Simulation summary

[HSE06 on r2SCAN+rVV10 geometries] freestanding (001)-oriented HfO2 thin film 6 cation layers thick, cut from the ferroelectric orthorhombic Pca2_1 phase, bulk P ∥ c, 1 × [substitutional N_O on the +P face, H⁺(ads) on the −P face] per 26 Å² cell (remark: not checked against measurements; sensitive to the arrangement of H): vacuum-level shift on going from the negatively to the positively polarised face = 0.64 eV
[CCSD(T)//ωB97X-D3(BJ)] the gas-phase dissociative electron attachment e⁻ + AlO2 → AlO + O⁻ (remark: not checked against measurements): thermodynamic threshold (T = 0 K) = 2.41 eV
[ωB97M-V//r2SCAN+rVV10] a-SiO2 slab with 4.1 surface OH per nm², reaction O-H* + Mo(cht)(CO)3 → O-Mo(CO)3(cht·H)* (Mo(cht)(CO)3 = tricarbonyl(cycloheptatriene)molybdenum) at a full inhibitor layer of (dimethylamino)trimethylsilane (bound by SiMe3(NMe2) + H* → SiC3H9* + C2H7N; 2.8 per nm²), less one molecule per cell,, surface cell area 1.45 nm² (remark: not checked against measurements; from a constrained structure, not a true saddle; one patch of a glass that a learned potential made; the slab has a lower form): transition-state energy relative to the separated reactants = 0.73 eV, ΔE‡ (from the adsorbed state) = 1.55 eV, transition-state energy difference between the inhibited and uninhibited surfaces (inhibited − uninhibited, each at its best site) = 0.69 eV
[r2SCAN] amorphous In-Ga-Zn oxide (In:Ga:Zn = 3:1:2), O atom (bonded to 3 Ga; 3.70 Å from the defect) at interstitial H (charge +1; as a hydroxyl; nearest metals Zn at 2.4 Å, In at 2.5 Å, In at 2.7 Å, Ga at 3.0 Å and In at 3.0 Å) (remark: not checked against measurements; a learned potential made the glass; without the cell's charged background, about 0.2 eV higher per unit of positive charge; with the core hole its sign may differ): initial-state O 1s core-level shift (CLS) from the mean O binding energy in the defect-free film = 0.81 eV, initial-state O 1s core-level binding energy shift relative to the same atom in the defect-free structure = 0.00 eV
[ωB97M-V//ωB97X-D3(BJ)] the gas-phase dissociation SiHFI⁺ → SiFI⁺ + H (remark: not checked against measurements): dissociation energy D_0 = 3.62 eV
[ωB97X-D3(BJ)] gaseous Si(OH)(OtBu)2, name: bis(tert-butoxo)(hydroxo)silicon: Hirshfeld charge on Si = 0.38 e, OH group charge (Hirshfeld) = -0.14 e, Hirshfeld charge on each tert-butoxo ligand = -0.12 e, Hirshfeld Nα − Nβ for the Si atom = 0.68, Hirshfeld fragment spin population ρ_spin of the hydroxo ligand = 0.10, Hirshfeld spin population on each tert-butoxo ligand = 0.11
[B3LYP-D4/C-PCM with no outer waters] aqueous [CoF(OH)(H2O)4], octahedral, quartet: bond distance d(O–H) for the H with the most positive atomic charge = 0.971 Å, ZPE = 287.5 kJ/mol, co-ordination number of the cobalt centre = 6
[r2SCAN+rVV10] Mo_6 cluster on Ru(0001) with a 1/4 ML (2×2) O overlayer in hcp hollow sites (remark: the slab's magnetism may be an artefact; this method missed its lab check; reactions weren't searched for, so a lower one may exist): energy of a surface-bond-breaking form relative to the ground-state intact form = -8.63 eV
[r2SCAN + SOC + Boltzmann transport with a constant mean free path] WRh3 (P63/mmc), r2SCAN structure (remark: the same calculation in r2SCAN missed its lab check): 295 K Hall concentration (unsigned, from the mean Hall coefficient) = 4.85 ×10²² cm⁻³, Hall mobility at 295 K normalized to a 1 nm mean free path = 1.23 cm²/Vs
[LDA] polar orthorhombic (Pca21) HfO2 with Fe on 6.25% of the cation sites and compensating vacancies on 1.56% of the O sites, unstressed, disorder represented by a single Hf30Fe2O63 quasirandom cell: orientationally averaged static dielectric constant, clamped cell = 22.7, static relative permittivity εr along the long axis a at constant strain = 19.7, static dielectric constant along b at fixed strain = 24.0, static relative permittivity εr along the polar c-axis at constant strain = 24.2
[scalar-relativistic CCSD(T)] isolated neutral Cu–Cu diatomic system, lowest electronic state found, relative to the separated-atom limit (remark: not checked against measurements): pair potential V(r) at r = 0.9 Å = 146.1 eV, pair potential V(r) at r = 1 Å = 88.63 eV, pair potential V(r) at r = 1.1 Å = 54.40 eV, pair potential V(r) at r = 1.4 Å = 11.27 eV, pair potential V(r) at r = 1.5 Å = 6.023 eV, pair potential V(r) at r = 1.6 Å = 2.735 eV
[r2SCAN+rVV10//rev-vdW-DF2] atomic Si adsorbed on Co/Si-terminated CoSi(100) precovered with 16.2 Si per nm², supercell area of 1.17 nm² (remark: the same calculation in rev-vdW-DF2 missed its lab check on clean surfaces; the surface itself rearranges; the layer rearranges into a lower form than its reference; the layer is metastable; the slab's lower magnetic state isn't used): formation energy ΔEf with respect to gaseous SiH4 and H2 = -0.62 eV, ΔΔE_ads vs. clean surface (positive = weaker binding) = -0.36 eV
[PBEsol] polar orthorhombic ZrO2 (space group Pca2_1) with 6.25% of the cations replaced by Ca and 6.25% by W, σ = 0, Zr28Ca2W2O64 SQS (one configuration), monodomain, direction 1 = longest axis, direction 3 = +P defined from the fluorite structure (remark: not checked against measurements): stiffness coefficient C44 = 76 GPa, stiffness coefficient C55 = 76 GPa, stiffness coefficient C66 = 110 GPa
[RPBE//r2SCAN+rVV10] mono-Cl-terminated Si(100)-(2×1) (one Cl bonded to each dimer atom), etch step (*Si)SiCl3 + HCl(g) → *SiH + SiCl4(g) (HCl breaking the last Si-Si back bond; once the site has reacted with 2 Cl2; Ge in place of one of the site's Si neighbours), 1.18 nm² supercell (remark: r2SCAN+rVV10 missed its lab check on barriers; a barrierless path may exist; a higher saddle may lie on the way; a lower path may exist; includes the strain of a crowded layer; other bonds change too; the saddle covers only a later part of the step): activation energy from the initial state = 2.26 eV, transition-state energy relative to the separated reactants = -0.45 eV
[HISS] Al substituting for Ga together with added F near the amorphous SiO2/amorphous InGaZnO4 interface (structural model 2), depth in a-InGaZnO4 = 4.1 Å, relative to interface 1 (remark: one site in one model; a metastable level in HSE06; the glass itself may hold the carrier; includes a wider rearrangement of the stack; the same calculation in HSE06 missed its lab check): defect level (0/-1) above EV of a-InGaZnO4 = 0.93 eV
[r2SCAN] orthorhombic titanium disilicide (Fddd), free-standing 0.62 nm thick (010) film, 9-atomic-layer slab, a shortest and c longest, Si termination on both sides, each cut 0.72 Å above the next Ti plane, ordered Cl overlayer adsorbed on the top side at a coverage of 4.9 atoms nm⁻² (remark: not checked against measurements): [E(slab + n Cl) − E(slab) − (n/2) E(Cl2)]/n without ZPE = -2.51 eV
[r2SCAN] amorphous InGaZnO4 (cooled at 3 K/ps), O atom (bonded to 3 In and 1 Ga; 2.77 Å from the defect) at interstitial H (charge +1; as a hydroxyl; nearest metals Ga at 2.3 Å, Ga at 2.6 Å, In at 2.8 Å, In at 3.1 Å and In at 3.1 Å) (remark: not checked against measurements; a learned potential made the glass; without the cell's charged background, about 0.2 eV higher per unit of positive charge; with the core hole its sign may differ): initial-state O 1s core-level shift (CLS) from the mean O binding energy in the defect-free film = 0.44 eV, initial-state O 1s core-level binding energy shift relative to the same atom in the defect-free structure = 0.13 eV
[RPBE] a 5-atom Co cluster on Ta(110), unreacted with the surface (remark: the same calculation in r2SCAN+rVV10 missed its lab check; its magnetic state differs between methods): energy of the heaped or upright form less the flat-lying form = 1.15 eV
[r2SCAN] beta-trisilicon tetranitride, magnesium at the silicon position adjacent to magnesium at the silicon position, charge -2, C1 symmetry, atom: the defect's Mg, with 4 N as neighbours (remark: the defect has a further local mode, which wasn't calculated; further local modes may be missing): on-site force constant along the stiffest axis (all other atoms fixed) = 24.6 eV/Å², second-largest eigenvalue of the single-atom Hessian (all other atoms frozen) = 18.2 eV/Å², on-site force constant along the softest direction (all other atoms fixed) = 11.4 eV/Å²
[RPBE//rev-vdW-DF2] the reaction SiClCH2CHCH2* → SiCH2CHCH2* + Cl* on Si-terminated NiSi2(111) (remark: not checked against measurements): reaction energy with each species adsorbed separately = -0.07 eV
[r2SCAN] orthorhombic ZrVP (Pnma), crystal structure from r2SCAN, cell edges b, a, c in order of increasing length: ρλ along the a axis at constant λ = 19.8 ×10⁻¹⁶ Ω m², resistivity–mean free path product for transport along b, constant-λ approximation = 25.1 ×10⁻¹⁶ Ω m², ρ₀λ product along c (constant mean free path approximation) = 21.7 ×10⁻¹⁶ Ω m², resistivity × mean free path (constant MFP, based on direction-averaged conductivity) = 22.0 ×10⁻¹⁶ Ω m²
[rev-vdW-DF2//r2SCAN+rVV10] clean W(110), reaction Ru(EtCp)2 → C14H17Ru* + H* (by C-H scission; Ru(EtCp)2 = bis(ethylcyclopentadienyl)ruthenium) at a full inhibitor layer of pyridine (bound by pyridine → C5H4N* + ½ H2; 4.7 per nm²), surface cell area 1.48 nm² (remark: not checked against measurements; the inhibitors move aside, over an unknown barrier): transition-state energy relative to the separated reactants = 1.62 eV, ΔE‡ (from the adsorbed state) = 2.27 eV, transition-state energy difference between the inhibited and uninhibited surfaces (inhibited − uninhibited, each at its best site) = 5.08 eV, reaction energy to the adsorbed products, relative to the separated reactants = 0.93 eV
[optB88-vdW//rev-vdW-DF2] H adatom on Mo(110) already carrying 7.1 NH species/nm², supercell area of 1.12 nm² (remark: the same calculation in rev-vdW-DF2 missed its lab check on clean surfaces; the layer has a lower arrangement that the search missed; the search may have missed a lower arrangement of the layer): formation energy with H2(g) as the reference state = -0.50 eV, ΔΔE_ads vs. clean surface (positive = weaker binding) = 0.17 eV
[ωB97M-V//PBE0-D3(BJ)] the gas-phase reaction Ga(nacnac) → Ga + nacnac, nacnac: N,N'-dimethyl-2,4-pentanediiminato (remark: not checked against measurements): bond-breaking enthalpy at 298 K = 383.9 kJ/mol, Gibbs free energy of reaction at 298 K and 1 bar = 335 kJ/mol, Gibbs free energy of reaction at 500 K and 1 bar = 302 kJ/mol, Gibbs free energy of reaction at 700 K and 1 bar = 269 kJ/mol
[B3LYP-D4/C-PCM with no outer waters] aqueous-phase [NbO(C4H4O6)(OH)2]−, distorted octahedral, singlet, ligand bound by 1 alcohol OH and 2 carboxyl O, protonated at alcohol O and coordinated alcohol O; ligand, in any protonation state: L-tartrate: bond distance d(O–H) for the H with the most positive atomic charge = 0.972 Å, ZPE = 316.1 kJ/mol, co-ordination number of the niobium centre = 6
[LDA] polar orthorhombic (Pca2_1) HfO2, Si on 6.25% of cation sites, dopants filling adjacent cation planes in turn, planes normal to the polar phase's c axis, uniform P → −P switching, polar ↔ spacer layer conversion, unstressed Hf30Si2O64 cell (remark: not checked against measurements; another path to the same state is lower): polarization reversal barrier = 83.9 meV per formula unit
[r2SCAN + dilute-defect thermodynamics] trigonal Pt2Al3 (P-3m1), platinum vacancy (remark: not checked against measurements): effective E_f of the defect in stoichiometric material at low T = 1.65 eV
[PBE0-D3(BJ) on a saddle from the learned potential OrbMol-v2] the gas-phase insertion In(CH3)3 + SiCl2 → In(SiCl2CH3)(CH3)2 (remark: not checked against measurements; DFT didn't confirm this saddle): electronic energy change from the separated reactants to the transition structure on the singlet potential energy surface = -24.3 kJ/mol
[optB88-vdW//rev-vdW-DF2] OSiO* → SiO* + O* on the Al-terminated Al3Ti(110) surface (remark: not checked against measurements; the surface itself rearranges): reaction energy with each species adsorbed separately = -0.17 eV
[HSE06] H on Se's site in free-standing monolayer GaSe (remark: such sites, shapes and spins missed their lab check): total magnetic moment (spin only) in charge state -1 = 0.0 μB, d(H–Ga) to the nearest neighbour at q = -1 = 1.57 Å, net Bader charge of H in the -1 charge state = -0.40 e
[ωB97M-V/SMD//B3LYP-D4] aqueous cleavage of the Si-Ge bond of Si(OSiH3)2(GeH3)-GeH3 (a cluster model of SiGe under its native oxide) by water, 3 additional explicit water molecules, pure water, direct pathway without an adduct (remark: this method missed its lab check; the change with temperature is unreliable; ωB97M-V's barriers for Ge and SiGe are far above those from measured etch rates): effective activation Gibbs energy at 80 °C (maximum rise above the lowest preceding minimum, reactants included) = 81.0 kJ/mol, common logarithm of the transition-state theory (TST) rate per bond per second in pure water at 80 °C = 0.9, effective activation Gibbs energy at 160 °C (maximum rise above the lowest preceding minimum, reactants included) = 94.4 kJ/mol, common logarithm of the transition-state theory (TST) rate per bond per second in pure water at 160 °C = 1.6
[r2SCAN] amorphous In-Ga-Zn oxide (In:Ga:Zn = 2:1:3), Zn atom (bonded to 4 O at 1.88 to 2.09 Å), defect-free, quenched sample 2 (remark: such values missed their lab check; a learned potential made the glass): ⁶⁷Zn C_Q = -24.7 MHz, asymmetry ηQ of the quadrupole coupling tensor = 0.83